According to harmonic transition-state theory on optB88-vdW//rev-vdW-DF2, the Ru(CH₃)Cl(CO)₃* fragmentation step giving RuCl(CO)₃* + CH₃* on an Ru(0001) slab (remark: the same calculation in rev-vdW-DF2 missed its lab check on barriers; no saddle, as the path falls straight to the products) has a log10 of the forward rate constant in s⁻¹ at 200 °C of 9.7, a log10 of the forward rate constant in s⁻¹ at 300 °C of 10.1, a log10 of the forward rate constant in s⁻¹ at 400 °C of 10.5 and a log₁₀(k_−1/s⁻¹), reverse step, per site with θ = 1 for each reacting adsorbate, T = 300 °C of 4.3.